At the HSE06 level, CuMnCl₆ [C2/m] shows a calculated minimum direct band gap of 1.79 eV. According to r2SCAN + spin-orbit coupling, TaHTeSe [R3m] has a valence-band spin-splitting energy of 170 meV and a SOC-induced conduction-band spin splitting of 120 meV.